Simulation summary

According to PBE0-D3(BJ), the gas-phase reaction CH2CCHNH2 → CHCCHNH + H2 has a ν_imag of the transition state (magnitude) of 1228 cm-1, a stretched C-H bond length in the TS geometry (bond breaking) of 1.581 Å, a stretched N-H bond length in the TS geometry (bond breaking) of 1.489 Å and a d(H–H) at the saddle point for the bond being formed of 0.92 Å.